Calculated properties

Within DFT (r2SCAN), BeBaO₂ in Fmmm, #69 is found to have a total magnetic moment per atom of 0.00 μ_B/atom. PtZrSi in F-43m, #216 was studied in DFT (r2SCAN), where its total magnetic moment per atom equals 0.00 μ_B/atom. Within hybrid DFT (HSE06), phenakite-type Be₂GeO₄ is found to have a total magnetic moment per atom of 0.00 μ_B/atom. Within r2SCAN+rVV10, Ga₃Pt₄Cs in P4/mmm, #123 is found to have a total magnetic moment per atom of 0.00 μ_B/atom. BeNaSb in P6₃/mmc, #194 was studied in r2SCAN+rVV10, where its total magnetic moment per atom equals 0.00 μ_B/atom. Within r2SCAN+U, V3As2O9 in P4bm (remark: the magnetic order is undecided) is found to have a total magnetic moment per atom of 0.00 μ_B/atom. Within DFT (r2SCAN), Hf₅Sc₁₈LaN₂₄ in P-3m1, #164 is found to have a total magnetic moment per atom of 0.00 μ_B/atom. Within DFT (r2SCAN), TiMg₆O₈ in Fm-3m, #225 is found to have a total magnetic moment per atom of 0.00 μ_B/atom. CoHPO3·H2O in Ama2 was studied in r2SCAN+U+rVV10, where its total magnetic moment per atom equals 0.00 μ_B/atom. Within DFT (r2SCAN), Hf₃GeO₈ in P-43m, #215 is found to have a total magnetic moment per atom of 0.00 μ_B/atom. TiCd₁₄Te₁₆ in P-42m, #111 was studied in r2SCAN+rVV10, where its total magnetic moment per atom equals 0.00 μ_B/atom. Sc2FeIr in Fm-3m was studied in DFT (r2SCAN), where its total magnetic moment per atom equals 0.00 μ_B/atom. RhSr in I4₁/amd, #141 was studied in DFT (r2SCAN) (remark: the magnetic order is undecided), where its total magnetic moment per atom equals 0.14 μ_B/atom. Within DFT (r2SCAN), Na2ZnGeO4 in I-4 is found to have a total magnetic moment per atom of 0.00 μ_B/atom. Within r2SCAN+rVV10, sodium tetrasilicate in P6₃/m, #176 is found to have a total magnetic moment per atom of 0.00 μ_B/atom. Within HSEsol, Mg2ZnO3 in Immm is found to have a total magnetic moment per atom of 0.00 μ_B/atom. Within r2SCANh, GdHf₁₆TaC₉N₃₆ in P3m1, #156 (remark: the magnetic order is undecided) is found to have a total magnetic moment per atom of 0.11 μ_B/atom. Bi₄Y₂O₈Te in P4₂/mcm, #132 was studied in r2SCAN+rVV10, where its total magnetic moment per atom equals 0.00 μ_B/atom. Within HSEsol, MgBa₃GeAs₄ in C2, #5 is found to have a total magnetic moment per atom of 0.00 μ_B/atom. Within r2SCAN+rVV10, La3SiPI2 in P21/m is found to have a total magnetic moment per atom of 0.00 μ_B/atom. Within DFT (r2SCAN), WSc₂O₆ in P-31m, #162 is found to have a total magnetic moment per atom of 0.00 μ_B/atom. Within r2SCAN+rVV10, Sc₆Cs₂S₉ in P-31m, #162 is found to have a total magnetic moment per atom of 0.00 μ_B/atom. Within r2SCAN+rVV10, Cd₃Ca₅O₈ in R-3m, #166 is found to have a total magnetic moment per atom of 0.00 μ_B/atom. Al₂BeC₂ in P6₃/mmc, #194 was studied in DFT (r2SCAN), where its total magnetic moment per atom equals 0.00 μ_B/atom. Within r2SCAN+U, Mn₆CuO₁₃ in P-1, #2 is found to have a total magnetic moment per atom of 0.85 μ_B/atom. Within DFT (r2SCAN), BeMn₂Si₃ in I4₁md, #109 is found to have a total magnetic moment per atom of 0.00 μ_B/atom. Within DFT (r2SCAN), Re₃Mo₄Ta₃Li₄N₁₆ in Amm2, #38 is found to have a total magnetic moment per atom of 0.00 μ_B/atom. Within DFT (r2SCAN), Sc₄As₃ in I-43d, #220 is found to have a total magnetic moment per atom of 0.37 μ_B/atom. Zn₈Sc₂SrK in P6/mmm, #191 was studied in r2SCAN+rVV10, where its total magnetic moment per atom equals 0.00 μ_B/atom. CdMgSb₄SiBr₈ in Cm, #8 was studied in r2SCAN+rVV10, where its total magnetic moment per atom equals 0.00 μ_B/atom. Ti6PtCd in Pm-3 was studied in DFT (r2SCAN), where its total magnetic moment per atom equals 0.00 μ_B/atom. U(HPO3)2 in P-3m1 was studied in r2SCAN+rVV10, where its total magnetic moment per atom equals 0.00 μ_B/atom.